First-principles data

1. amorphous InGaZnO4 (cooled at 270 K/ps), 12 non-hydroxyl O atoms (those within 4 Å of the defect) at interstitial H (charge +1; as a hydroxyl; nearest metals Zn at 2.5 Å, Ga at 2.6 Å, In at 2.6 Å, Zn at 2.9 Å and In at 3.1 Å): r²SCAN (remark: not checked against measurements; a learned potential made the glass; without the cell's charged background, about 0.2 eV higher per unit of positive charge) mean initial-state O 1s core-level shift (CLS) in binding energy vs. the same atoms without the defect 0.04 eV